Computed values

The reaction Ru(EtCp)2 → Ru(EtCp)* + EtCp* (Ru(EtCp)2 = bis(ethylcyclopentadienyl)ruthenium) on 0.25 ML O(hcp)/Ru(0001) in the (2×2) phase (cell footprint 1.01 nm²) was studied in r2SCAN+rVV10 (remark: this method missed its lab check on barriers; a structure isn't fully relaxed; the saddle may be that of another motion), where its transition-state energy relative to the separated reactants equals 0.31 eV. H₂S adsorbed on a bare GaSb(110) slab (non-dissociative adsorption, θ = 0.63 nm⁻²) was studied in RPBE-D3//r2SCAN+rVV10 (remark: the same calculation in r2SCAN+rVV10 missed its lab check), where its Ead (negative values indicate attraction to the surface) equals -0.64 eV. Within HISS, Sn on Hf's site next to a vacancy of O in monoclinic HfO2 [P21/c] (on the O site with 3 Hf neighbours at a mean 2.08 Å, net spin 0 μB at charge 0 and 1 μB at charge -1) (remark: such barriers missed their lab check, and real ones can be far lower) is found to have a height of the crossing point above the initial-state minimum in the configuration coordinate diagram, electron capture at q = 0 of 0.00 eV and a Marcus-theory energy barrier to electron capture, initial charge 0 of 0.00 eV. Within LAK on r2SCAN geometries, a Zn atom (bonded to 4 O at 1.95 to 2.07 Å) in amorphous In-Ga-Zn-O (In:Ga:Zn = 1:1:4) (melt-quench model no. 4, without defects) (remark: such values missed their lab check; a learned potential made the glass; the sign means little, as η is near 1) is found to have a ⁶⁷Zn quadrupolar coupling constant C_Q of -15.8 MHz. Within r2SCAN ΔSCF, a fluorine atom occupying an oxygen lattice site adjacent to a vacant oxygen site in β-gallium oxide [C2/m] (charge +1, on the O site with 3 Ga at 1.84 to 1.94 Å, atom: F with 3 Ga at 2.05 to 2.12 Å and 1 O at 2.62 Å, part of the defect) (remark: such values missed their lab check, which had only other elements) is found to have a F 1s binding energy minus that of fluorine substituting for oxygen in charge state +1 of -0.56 eV, an initial-state contribution to the F 1s core-level shift relative to substitutional F on the O site in charge state +1 of -0.41 eV and a final-state relaxation contribution to the F 1s BE shift (reference: F on the O sublattice at charge +1) of -0.15 eV. Within RPBE//r2SCAN+rVV10, the reaction MoO2Cl2 → MoO2Cl* + Cl* (dissociative adsorption) on bare Pt(111) (1.07 nm² cell) (remark: not checked against measurements; its electronic state is in doubt) is found to have a reaction energy with the separated reactants as the zero of energy, to the product of 0.58 eV and an energy of the product at the best site found, relative to the separated reactants of 0.20 eV. Within RPBE-D3//r2SCAN+rVV10, SiCl₄ adsorbed on hydroxylated m-ZrO₂(1̄11), 4.5 bridging OH nm⁻² (non-dissociative adsorption, θ = 0.75 nm⁻²) (remark: not checked against measurements; partly dissociated, with a bond stretched by over 18%; a bond of the surface opens) is found to have an Ead (negative values indicate attraction to the surface) of -1.59 eV. Within a collision-limit estimate on r2SCAN-D4//PBE0-D3(BJ), the gas-phase reaction [BH2(vinyl)]2 → 2 BH2(vinyl) (remark: not checked against measurements) is found to have a common logarithm of an upper bound on the high-pressure-limit rate constant in s⁻¹ at 200 °C of 4.2, a common logarithm of an upper bound on the high-pressure-limit rate constant in s⁻¹ at 300 °C of 6.9 and a common logarithm of an upper bound on the high-pressure-limit rate constant in s⁻¹ at 400 °C of 8.8. the gas-phase reaction Cu(iPr-amd)2 + H2O → Cu(OH)(iPr-amd) + HiPr-amd (iPr-amd: N,N'-diisopropylacetamidinato) was studied in transition-state theory on ωB97M-V (remark: not checked against measurements; the saddle lies below the separated products; the reactants first form a complex; the barrier from the reactants' complex may be much higher), where its log10 of the pseudo-first-order rate constant in s⁻¹ at 100 Pa of co-reactant and 200 °C equals 5.1, its log10 of the pseudo-first-order rate constant in s⁻¹ at 100 Pa of co-reactant and 300 °C equals 4.5 and its log10 of the pseudo-first-order rate constant in s⁻¹ at 100 Pa of co-reactant and 400 °C equals 4.1. the reaction H2* → 2 H* on Rh(111) precovered with 2.5 (EtCp) per nm² (1.57 nm² cell) was studied in RPBE//rev-vdW-DF2 (remark: it binds differently on the clean surface; the clean surface's cell may differ in width), where its ΔEa,app (covered − clean), with gas-phase reference states equals 0.50 eV. Ta(CH₃)₂Cl* dissociation to Ta(CH₃)₂* + Cl* over ε-TaN(101̄1) with N termination was studied in RPBE//rev-vdW-DF2 (remark: this method puts whole depositions too far uphill), where its energy change of the surface reaction, each species adsorbed on its own equals -0.45 eV. Within ωB97M-V//PBE0-D3(BJ), gaseous WF3 is found to have a relative energy of the broken-symmetry doublet (quartet = 0) of 16.1 kJ mol⁻¹. A Ga atom (neighbours O at 1.87, 1.90 and 1.92 Å; nearest metal Ga at 2.81 Å; 1.77 Å from the defect) with the most spin in its sphere at an O vacancy (charge +1; the missing O was bonded to 1 Ga and 2 Zn; nearest metals Ga at 1.8 Å, Zn at 2.6 Å, Zn at 2.8 Å, In at 3.0 Å and Ga at 3.7 Å) in low-density non-crystalline InGaZnO₄ (mass density 4.75 g/cm³) was studied in LAK on r2SCAN geometries (remark: a learned potential made the glass; this form is never the stable one in HSE06), where its l = 0 component of the spin population in the atom's PAW augmentation sphere equals 0.152 electrons, its np↑ − np↓ within the atomic PAW sphere equals 0.111 electrons and its l = 2 spin population in the atom's PAW augmentation sphere equals 0.004 electrons. Within PBE0-D3(BJ), the gas-phase reaction In(triaz)3 → In(triaz)2 + triaz (triaz: 1,3-diisopropyltriazenido) (remark: not checked against measurements) is found to have a bond dissociation enthalpy (BDE) at 298 K of 317.2 kJ mol⁻¹ and an entropy of reaction at 298 K and 1 bar of 257 J/(mol K). The reaction GaH(g) → GaH* (adsorption of a growth species) on H-covered GaN(0001)-2×2 with N adatoms (1.05 nm² cell) was studied in HSE06-D3(BJ)//r2SCAN+rVV10 (remark: not checked against measurements; a bond of the slab itself opens), where its adsorption energy E_ads (negative if bound) equals -2.62 eV. a shorted capacitor of tetragonal (P4mm) PbTiO3 (001) between Pt(001) electrodes (17 cation planes thick, ending in TiO2, fcc Pt strained to fit the film, abrupt single-domain model, with Zr in place of all the outermost cations at its top interface, polarized away from the top interface, at the interface that the polarization points away from) was studied in r2SCAN+rVV10 (remark: not checked against measurements), where its areal number density of film O to electrode Pt contacts equals 13.3 per nm², its minimum O(film)–Pt(electrode) interatomic distance d_min equals 2.08 Å, its average O(film)–Pt(electrode) bond length equals 2.08 Å, its areal number density of film Zr to electrode Pt contacts equals 26.6 per nm², its minimum Zr(film)–Pt(electrode) interatomic distance d_min equals 3.29 Å and its average Zr(film)–Pt(electrode) bond length equals 3.29 Å.